Calculated properties

The Sb<sub>Al</sub> defect in Al<sub>2</sub>ZnO<sub>4</sub> spinel (1 in 16) was studied in RS-DDH, where its computed widest gap near the Fermi level equals 4.449 eV and its computed gap between filled and empty levels equals 4.449 eV. Ni substituting for Co in CoPS (Pca21) (1 in 8) was studied in HSE06, where its computed widest gap near the Fermi level equals 1.456 eV and its computed gap between filled and empty levels equals 0.000 eV. When undoped CoPS (pyrite-type derivative, tetragonal) is measured, the band gap is 0.4 eV (298 K).